DFT results

cubic In$_{2}$O$_{3}$, Te$_{\mathrm{O}}$ defect, net spin moment: 1 μB for charge +3, 0 μB for charge +2, metastable defect configuration for charge +2 by HISS (remark: it has rearranged away from the named sites; one charge is never the lowest (negative U); such values missed their lab check) -> vertical emission energy for radiative electron capture at charge state +3 0.22 eV, E$_{opt}$ (vertical), electron photoionization to the conduction band from charge +2 2.65 eV
amorphous In-Ga-Zn oxide (In:Ga:Zn = 1:3:6), O atom (bonded to 2 Ga and 2 Zn; 3.15 Å from the defect) at an O vacancy with one H 2.9 Å away (charge -1; as H on metal; the missing O was bonded to 1 Ga and 2 Zn; the metals nearest to the vacant site are Ga at 1.5 Å, Zn at 1.7 Å, Zn at 1.8 Å, Zn at 2.7 Å and Ga at 3.3 Å) by DFT (r2SCAN) (remark: not checked against measurements; a learned potential made the glass; metals trap two of the electrons, and in HSE06 such forms are almost never as stable as charge +1; without the cell's charged background, about 0.2 eV higher per unit of positive charge; with the core hole its sign may differ) -> initial-state O 1s core-level binding energy shift relative to the O average in the defect-free film 0.52 eV, initial-state oxygen 1s core-electron binding energy minus that of the same atom without the defect -0.05 eV
layered hexagonal Al$_{0.67}$Sc$_{0.33}$N alloyed with Zn and Hf (2.08% and 2.08% of the cation sublattice, respectively), flat layers imposed, cell and ions relaxed to zero stress, single Al$_{30}$Sc$_{16}$HfZnN$_{48}$ SQS cell by DFT (PBEsol) (remark: not checked against measurements) -> energy relative to the wurtzite phase 34.5 meV per formula unit
CuAl2 in I4/mcm, free-standing 1.1 nm thick (100) film, 11 atomic layers, both faces Al-terminated and cut 1.09 Å above the next Al layer, with 3.5 O atoms/nm² adsorbed in an ordered layer on the top face, 300 K, current along [010] by DFT (r2SCAN) (remark: not checked against measurements; partly reconstructed from the ideal cut) -> conductance per unit width in the ballistic limit (Fermi energy shifted by -0.2 eV) 7.35 G₀/nm, conductance per unit width in the ballistic limit (Fermi energy shifted by -0.1 eV) 6.77 G₀/nm, conductance per unit width in the ballistic limit (Fermi energy shifted by +0.1 eV) 7.05 G₀/nm, conductance per unit width in the ballistic limit (Fermi energy shifted by +0.2 eV) 7.36 G₀/nm
reaction HCl* → Cl* + H* on Si/Ti-terminated C54-TiSi2(131) (axes a < b < c) by RPBE//rev-vdW-DF2 (remark: no saddle, as the path falls straight to the products; a reactant or product has no intact minimum) -> E$_{max}$(proposed path) − E(gas-phase reactant) 0.27 eV
uncovered Pt(111) surface, etch step XeF2(g) → F (on 1 Pt) + XeF (on 1 Pt) (XeF2 breaking its Xe-F bond), simulation cell with a 1.07 nm² cross-section parallel to the surface by r2SCAN+rVV10 (remark: not checked against measurements; a structure isn't fully relaxed; its electronic state is in doubt) -> activation energy from the adsorbed state 0.05 eV, TS energy relative to separated reactants -0.45 eV, reverse reaction barrier 1.00 eV, overall barrier (largest rise from any state to a later one) 0.05 eV
SiH$_{3}$CH$_{3}$ on the Ni/Si-terminated (111) surface of NiSi at an initial Cl coverage of 6.9 atoms nm⁻², 1.16 nm² of surface per periodic cell by rev-vdW-DF2 (remark: this method missed its lab check on clean surfaces; it binds differently on the clean surface) -> change in adsorbate binding energy from the clean surface (positive = weakened, negative = strengthened) -0.04 eV
am-Ga$_{2}$O$_{3}$, O atom (neighbours Ga at 1.81 Å (which has 4 O), Ga at 1.87 Å (5 O), Ga at 2.03 Å (6 O); 3.82 Å from the defect) at interstitial H (charge -1; as H on metal; nearest metals Ga at 1.6 Å, Ga at 1.8 Å, Ga at 2.8 Å, Ga at 2.8 Å and Ga at 3.0 Å) by DFT (r2SCAN) (remark: such values missed their lab check; a learned potential made the glass; usually not the lowest form at this charge; includes a lasting rearrangement of the glass) -> ¹⁷O quadrupole coupling C_Q (eQV_zz/h) 3.50 MHz, EFG asymmetry parameter η 0.56
indium gallium oxide (amorphous, 3 In per 1 Ga), Ga atom (with a share of the trapped electrons; neighbours O at 1.85, 1.90 and 1.92 Å; nearest metal Ga at 3.06 Å; 1.7 Å from the defect) at an O vacancy (charge 0; the missing O was bonded to 2 In and 2 Ga; nearest metals Ga at 1.7 Å, In at 2.3 Å, Ga at 2.4 Å, In at 2.5 Å and Ga at 3.5 Å) by r2SCAN ΔSCF (remark: not checked against measurements; a learned potential made the glass; the structure isn't a minimum in HSE06; it may ionize in a larger cell) -> Ga 2p XPS binding energy shift vs. the mean over Ga atoms in the defect-free film -1.22 eV
amorphous In-Zn oxide (In:Zn = 5:1), O atom (bonded to 3 In; to 4 In without the defect; 2.92 Å from the defect) at an O vacancy (charge +2; the missing O was bonded to 3 In; nearest metals In at 2.3 Å, In at 2.5 Å, In at 3.2 Å, In at 3.6 Å and In at 3.7 Å) by HSE06 on r2SCAN geometries (remark: such values missed their lab check; a learned potential made the glass; includes a lasting rearrangement of the glass) -> ¹⁷O quadrupole coupling C_Q (eQV_zz/h) 4.14 MHz
TiN(100) (clean surface), C atom (bonded to 3 H and N; one of 8 alike) of intact adsorbed Zr(NMe2)4, θ = 0.86 nm⁻² by PBEsol ΔSCF on r2SCAN+rVV10 geometries (remark: not checked against measurements; the hole is probably overscreened in this small cell) -> core-level C 1s binding-energy shift (relative to C bonded to 3 H and N in gaseous Zr(NMe2)4, a mean over 8 such atoms, after adding the adsorbate-free surface's work function) -1.52 eV
substitutional Li on the Ta site in amorphous Cu$_{50}$Ta$_{50}$, averaged over the different sites by RPBE on r2SCAN geometries (remark: not checked against measurements; a learned potential made the glass; some hops end in hardly any well; only 1 site gave a value; sites were chosen for an easy hop of the host's atom) -> migration energy for exchange with a neighbouring Ta vacancy 0.08 eV